Simulation summary

When the gas-phase reaction ScCl2Br → ScCl2 + Br is calculated with PBE0-D3(BJ), the Sc-Br internuclear distance to the outgoing ligand in the undissociated reactant is 2.421 Å, the sum of Wiberg-Mayer bond orders to the leaving ligand is 0.96, the reciprocal of the compliance constant of the bond that breaks is 187 N/m, the QTAIM charge of the leaving ligand in the reactant is -0.65 e and the vertical electronic dissociation energy (unrelaxed fragments) is 446 kJ mol⁻¹.